Calculated properties

hybrid DFT (HSE06) run on Ruddlesden-Popper Ba₂SnO₄ finished: optical dielectric constant = 3.81, minimum optical phonon frequency at q = 0 = 87 cm-1, highest optical phonon frequency for q → 0 including the nonanalytic term = 668 cm-1
DFT (r2SCAN) run on Ge finished: optical dielectric constant = 17.52, minimum optical phonon frequency at q = 0 = 297 cm-1, highest optical phonon frequency for q → 0 including the nonanalytic term = 297 cm-1, maximum eigenvalue of the total (electronic + ionic) static dielectric tensor = 17.5; vs observed: electronic permittivity 15.8
hybrid DFT (HSE06) run on Pb₃Zn₃V₂TeO₁₄ (P321) finished: optical dielectric constant = 3.83, minimum optical phonon frequency at q = 0 = -20 cm-1, highest optical phonon frequency for q → 0 including the nonanalytic term = 942 cm-1
DFT (r2SCAN) run on CsCd2Br5 (P21/m) finished: optical dielectric constant = 3.62
HSE06, on the structure from r2SCAN run on ScCr(BO3)2 (R-3) finished: optical dielectric constant = 3.70
r2SCAN+U run on γ-Ca₂SiO₄ (Pnma) finished: optical dielectric constant = 2.82, minimum optical vibrational frequency = 77 cm-1, highest optical phonon frequency for q → 0 including the nonanalytic term = 1013 cm-1, inverse effective dielectric constant (1/ε_∞ − 1/ε_0) = 0.223
HSE06, on the structure from r2SCAN+U+rVV10 run on Bi₁₇W₃O₃₄ (P1) finished: optical dielectric constant = 5.43
HSE06, on the structure from r2SCAN+U run on Mg2CoNb2O8 (C2/c) finished: optical dielectric constant = 4.14
HSE06+D3 run on Sc3Ga5O12 (Ia-3d) finished: optical dielectric constant = 3.90, minimum optical phonon frequency at q = 0 = 90 cm-1, highest optical phonon frequency for q → 0 including the nonanalytic term = 822 cm-1
DFT (r2SCAN) run on grossular (Ca₃Al₂Si₃O₁₂) finished: optical dielectric constant = 3.05, minimum optical vibrational frequency = 153 cm-1, highest optical phonon frequency for q → 0 including the nonanalytic term = 1008 cm-1, inverse effective dielectric constant (1/ε_∞ − 1/ε_0) = 0.2119
hybrid DFT (HSE06) run on SrSn(AsO₄)₂ (C2/m) finished: optical dielectric constant = 2.90, minimum optical phonon frequency at q = 0 = -23 cm-1, highest optical phonon frequency for q → 0 including the nonanalytic term = 975 cm-1
r2SCANh run on ZrMoO₅ (Pnma) finished: optical dielectric constant = 3.72, minimum optical phonon frequency at q = 0 = 40 cm-1
hybrid DFT (HSE06) run on M'-type YTaO₄ finished: optical dielectric constant = 4.07, minimum optical phonon frequency at q = 0 = 116 cm-1, highest optical phonon frequency for q → 0 including the nonanalytic term = 843 cm-1
PBEsol+U run on InCr₃Tc₂Se₈ (R3̄m) finished: optical dielectric constant = 22.79, minimum optical vibrational frequency = 63 cm-1, highest optical phonon frequency for q → 0 including the nonanalytic term = 272 cm-1, maximum principal refractive index n_max = 4.91, average In BEC = 4.22 e
hybrid DFT (HSE06) run on Ba₂WO₅ (Pnma) finished: optical dielectric constant = 3.94, minimum optical phonon frequency at q = 0 = -18 cm-1, highest optical phonon frequency for q → 0 including the nonanalytic term = 869 cm-1
DFT (r2SCAN) run on BiScS₃ (R3c) finished: optical dielectric constant = 9.37
DFT (r2SCAN) run on ZrTi2O6 (P1) finished: optical dielectric constant = 5.91, minimum optical phonon frequency at q = 0 = 65 cm-1, highest optical phonon frequency for q → 0 including the nonanalytic term = 830 cm-1, mean polar phonon frequency = 148 cm-1
r2SCANh run on LaPaSe₄ (R3̄m) finished: optical dielectric constant = 9.17, minimum optical phonon frequency at q = 0 = 61 cm-1, highest optical phonon frequency for q → 0 including the nonanalytic term = 226 cm-1
DFT (r2SCAN) run on Mg₂GaSbO₆ (R3) finished: optical dielectric constant = 3.45, minimum optical phonon frequency at q = 0 = 170 cm-1, highest optical phonon frequency for q → 0 including the nonanalytic term = 742 cm-1, mean polar phonon frequency = 350 cm-1
hybrid DFT (HSE06) run on Bi₂(SO₄)₃ (C2/c) finished: optical dielectric constant = 2.94, minimum optical phonon frequency at q = 0 = 34 cm-1, highest optical phonon frequency for q → 0 including the nonanalytic term = 1268 cm-1
r2SCANh run on Na2WO4 (Fd-3m) finished: optical dielectric constant = 2.68, minimum optical phonon frequency at q = 0 = 96 cm-1, highest optical phonon frequency for q → 0 including the nonanalytic term = 959 cm-1
HSE06, on the structure from r2SCAN+U run on BaBi₃Fe₃TiO₁₂ (R3) finished: optical dielectric constant = 5.81
r2SCANh run on TiO2(B) (C2/m) finished: optical dielectric constant = 5.16, minimum optical phonon frequency at q = 0 = 128 cm-1, highest optical phonon frequency for q → 0 including the nonanalytic term = 1056 cm-1; vs observed: TiO2 (rutile, P42/mnm): electronic permittivity 7.37 (weighted mean over directions)
r2SCANh run on CaAl2S4 (Fddd) finished: optical dielectric constant = 4.41, minimum optical phonon frequency at q = 0 = 69 cm-1, highest optical phonon frequency for q → 0 including the nonanalytic term = 536 cm-1